Calculated properties

formula; system; method; remark; log10 of the relative uptake rate on Mo(110) versus Si3N4 at 150 °C; log10 of the relative uptake rate on Mo(110) versus Si3N4 at 250 °C; log10 of the relative uptake rate on Mo(110) versus Si3N4 at 350 °C
bare Mo(110) vs. amorphous Si3N4 (4.3 nm⁻² NH2, 4.3 nm⁻² NH); "initial uptake of Mo(CO)6 after the inhibitor 1-hexyne (100 Pa; a full layer wherever it stays), partial pressure of the precursor: 10 Pa"; transition-state theory on r2SCAN+rVV10 (no better than guessing on published processes); "this method missed its lab check on sticking probabilities; first steps on ideal surfaces, not a film's selectivity; one patch of a glass that a learned potential made; the slab has a lower form; this approach missed its lab check on selectivity; uptake on Mo(110) may be too low"; -60.0; -49.1; -41.8